Calculations on AuMgP (space group P4/nmm) with TPSS yield a mean density of states in a window of roughly ±0.2 eV centred on E<sub>F</sub> of 0.097 states/eV per atom. With PBEsol, we obtain for SrCaPt2Ga (space group Imm2) (-1% biaxial strain in the (010) plane) a mean density of states in a window of roughly ±0.2 eV centred on E<sub>F</sub> of 0.397 states/eV per atom, a strain energy of 2.067 meV per atom and a direction-averaged in-plane stress σ<sub>ip</sub> (positive for tension) of -1.503 GPa. With r2SCAN+SOC, we obtain for Ga<sub>2</sub>LaPdSi (space group I4mm) a mean density of states in a window of roughly ±0.2 eV centred on E<sub>F</sub> of 0.309 states/eV per atom. With vdW-DF3-opt2, we obtain for MoNNb (space group P4/nmm) (biaxially strained by +1% in the (001) plane) a mean density of states in a window of roughly ±0.2 eV centred on E<sub>F</sub> of 0.326 states/eV per atom, a strain energy of 4.869 meV per atom and a direction-averaged in-plane stress σ<sub>ip</sub> (positive for tension) of 6.287 GPa.